First-principles data

amorphous InGaZnO4 of low density (5.24 g/cm³), O atom (neighbours Ga at 1.89 Å (which has 4 O), Zn at 1.94 Å (4 O), In at 2.17 Å (5 O), Zn at 2.21 Å (4 O)), defect-free, quenched sample 1, 1 eV broadening, energy scale calibrated to ZnO's measured peak; r2SCAN with a full core hole (remark: such values missed their lab check; a learned potential made the glass); leading-edge position of the O K-edge XAS at σ_abs = 0.25 Mb: 532.48 eV; centroid energy of the O K-edge absorption spectrum between 528 and 548 eV: 538.13 eV; energy of the sole O K-edge XANES peak: 536.3 eV